Within GGA-PBEsol, polar orthorhombic (Pca21) ZrO2 with Mg on 6.25% of the cation sites and compensating vacancies on 3.12% of the O sites ((001) film at 0% biaxial strain, one quasi-random Zr30Mg2O62 cell, uniform polarization reversal with oxygen crossing the cation planes, through Pbcm) (remark: the same calculation in r2SCAN+rVV10 missed its lab check; the polar phase is strongly distorted; includes an atom's hop to another site; real films switch at far lower fields) is found to have a homogeneous-switching coercive field from the path's steepest slope, forward of 21.2 MV/cm and an intrinsic coercive field from the maximum slope of the switching path, backward of 12.6 MV/cm.

a free-standing (101) slab of tetragonal (P42/nmc) HfO2 with 3 cation layers (Miller indices referred to a 3.6 × 3.6 × 5.2 Å cell, clean surface) was studied in PBEsol on r2SCAN+rVV10 geometries (remark: not checked against measurements; it may have no barrier to the lower form; only metastable), where its γ_surf (mean of both faces) equals 1.23 J m⁻², its total energy relative to the bulk m-phase (P21/c) equals 707.6 meV per cation and its abs(E_vac(top face) − E_vac(bottom face)) equals 0.00 eV.

Within PBEsol ΔSCF on r2SCAN+rVV10 geometries, a Cl atom (in Cl3H2NTa; bonded to Ta; accepting an H bond from O; one of 3 alike) of the adsorbed product of the step O-TaCl4* + NH3 → O-TaCl3(NH2)* + HCl (earlier: TaCl5 binds at O-H and loses Cl as HCl) on α-cristobalite SiO2(101) with 4.9 single silanols per nm² (coverage 0.61 per nm²) (remark: its lab check passed, but had no case like this; the product may have lower forms) is found to have a Cl 2p3/2 binding energy (referenced to the vacuum level of the adsorbate-free surface, calibrated to one measured line) of 204.61 eV.

The reaction O-SiH2(NEt2)* + H2O → O-SiH2(OH)* + HNEt2 (co-reactant's ligand exchange; following O-H* + SiH2(NEt2)2 → O-SiH2(NEt2)* + HNEt2; the grafted Si is bonded to one O of the surface) on hydroxylated α-Al2O3(0001) (15.3 bridging OH nm⁻²) (slab area 1.37 nm² per cell) was studied in transition-state theory on RPBE//r2SCAN+rVV10 (remark: r2SCAN+rVV10 missed its lab check on barriers; a higher saddle may lie on the way), where its base-10 logarithm of the forward reaction rate (s⁻¹ per vacant site) for the gaseous reactant at 1 Torr and 100 °C equals -18.8, its base-10 logarithm of the forward reaction rate (s⁻¹ per vacant site) for the gaseous reactant at 1 Torr and 200 °C equals -14.4, its base-10 logarithm of the forward reaction rate (s⁻¹ per vacant site) for the gaseous reactant at 1 Torr and 300 °C equals -11.5, its base-10 logarithm of the forward reaction rate (s⁻¹ per vacant site) for the gaseous reactant at 1 Torr and 400 °C equals -9.5 and its decadic logarithm of the unimolecular rate constant (s⁻¹) for reaction of the adsorbed complex at 100 °C equals -10.5.

extra H atom at an interstitial site near the amorphous Al2O3/amorphous SiO2 interface (host a-SiO2, depth from interface 2: 4.3 Å, bonded neighbors: 1 O at q = +1, 1 Si at q = -1) was studied in HISS (remark: one site in one model; its rebonding leaves an atom further out short of a bond; the H stays a proton, with its electrons on the stack's own atoms; its depth differs with its charge; the same calculation in HSE06 missed its lab check), where its effective correlation energy U_eff at charge state 0 equals -1.21 eV.

Within harmonic transition-state theory on r2SCAN+rVV10//rev-vdW-DF2, the reaction Ir(MeCp)(chd)* + O* → Ir(cyclo[CH2CHCHCHCHCH])(MeCp)* + OH* on Ir(100) (chd: 1,3-cyclohexadiene) (remark: the same calculation in rev-vdW-DF2 missed its lab check on barriers; a bond is so stretched that an adsorbate may be little more than its pieces; an adsorbate's ring lies on the surface, and has nearly left its metal; DFT didn't follow the whole path) is found to have a log10 kb (s⁻¹ per site, unit coverages) at 300 °C of -4.5.

gaseous SnCpCl3 (name: trichloro(cyclopentadienyl)tin) was studied in G0W0@ωB97X-D3(BJ)//ωB97X-D3(BJ) (remark: not checked against measurements), where its EB of occupied level 8 (numbered from the HOMO, degenerate levels grouped) equals 14.5 eV, its EB of occupied level 9 (numbered from the HOMO, degenerate levels grouped) equals 14.7 eV, its EB of occupied level 10 (numbered from the HOMO, degenerate levels grouped) equals 16.9 eV, its EB of occupied level 11 (numbered from the HOMO, degenerate levels grouped) equals 17.8 eV, its EB of occupied level 12 (numbered from the HOMO, degenerate levels grouped) equals 18.4 eV and its EB of occupied level 13 (numbered from the HOMO, degenerate levels grouped) equals 18.8 eV.

The reaction Ti* + CH3SH(g) → Ti(SCH3)* + H* (on O) at a top Ti atom (originally bonded to 5 O) on bare r-TiO2(110) (r = rutile) (1.15 nm^2 surface supercell) was studied in HSE06-D3(BJ)//r2SCAN+rVV10 (remark: not checked against measurements; sensitive to the slab's thickness), where its energy change on ligand uptake equals -1.34 eV.